| Compound | System | Method | Mean Bader charge of Y [e] | Mean Bader charge of Zr [e] | Mean Bader charge of O [e] |
|---|---|---|---|---|---|
| polar o-ZrO2 with 6.25% of the cations replaced by Y and 1.56% of the O sites left vacant as compensation | clamped to the polar phase's (111) plane at -2% biaxial strain, in its own lowest orientation, one quasi-random Zr30Y2O63 cell | r2SCAN+rVV10 | 2.23 | 2.68 | -1.35 |